DFT results

Crystal & Space group & Functional & Energy of formation [eV per atom] \\
\hline
cubic perovskite lead metastannate & Pm$\bar{3}$m & SCAN & -1.5 \\
Ti$_2$MoN$_3$ & Immm & r²SCAN & -1.4 \\